* LiTiPtGa (P4̄3m, no. 215): LDA (VWN) density of states within about 0.4 eV of the Fermi energy 0.453 states/eV per atom
* C₁₀H₈N₂S (P1̄, no. 2), pressurized to 3 GPa: rVV10 (remark: doubtful: two programs disagree under rVV10) orientationally averaged effective hole mass (harmonic average) 2.725 m_e
* Y₅NiSe₄ (I4/m, no. 87): GGA-PBEsol C33 182.9 GPa, C44 29.88 GPa, isotropic Poisson ratio (VRH) 0.274, speed of sound (longitudinal, polycrystalline) 4.789 km/s, transverse elastic wave velocity in the polycrystal 2.672 km/s, Debye temperature from elastic constants 312.4 K
* MgCd₂Sn₂Se₅ (R3̄m, no. 166), 20% unlike-species pairs, R3̄m ordering: PET-OMAD-S (machine-learned potential) cell volume per atom 23.5 Å^3/atom
* Mg₂Nb₂O₇ (C2/m, no. 12): GGA-PBEsol electron effective mass 1.91 m_e
* YTiPt6 (P4/mmm): r2SCAN+SOC density of states within about 0.2 eV of the Fermi energy 0.497 states/eV per atom
* W4Mo3 (I4/mmm): TASK (remark: doubtful) density of states within about 0.2 eV of the Fermi energy 0.415 states/eV per atom
* CaLaN (P4/nmm, no. 129): optB88-vdW lowest q = 0 optical phonon frequency ν_opt (minus sign if imaginary) 70.19 cm-1